Simulation summary

Compound, System, Method, Remark, ΔH_298K for the reaction [eV]
reaction 2 Al(CH3)3(g) + 5 MoO2Br2(g) → Mo(s) + 4 MoOBr2(g) + 2 AlBr(g) + 6 CO(g) + 9 H2(g), -, ωB97M-V with measured sublimation enthalpies, this method missed its lab check, 12.26
the reaction Ru(dmpd)2(g) + 7 HCHO(g) → Ru(s) + 7 C2H2(g) + 7 CO(g) + 11 H2(g), "dmpd: 2,4-dimethylpentadienyl", ωB97M(2) with measured sublimation enthalpies, the same calculation in ωB97M-V missed its lab check, 16.01